1. rhombohedral Ga₅In₃P₂As₆ (R3m): DFT-PBEsol (remark: without LO-TO splitting) maximum zone-center phonon frequency (no LO-TO splitting) 349 cm-1